Calculated properties

Within PBE+D4, tetragonal Na4SrTe2F2 (P4/mmm) is found to have a mean electron effective mass of 0.38 electron masses.